reduced-density amorphous InGaZnO4 (ρ = 5.53 g cm⁻³), Ga atom (bonded to 4 O; to 5 O without the defect; 2.43 Å from the defect) at an O vacancy (charge +2; the missing O was bonded to 2 Ga and 2 Zn; nearest metals Zn at 2.1 Å, Ga at 2.3 Å, Ga at 2.4 Å, Zn at 2.4 Å and Ga at 2.9 Å) by LAK on r2SCAN geometries (remark: such values missed their lab check; a learned potential made the glass) -> ⁷¹Ga QCC (C_Q) 11.6 MHz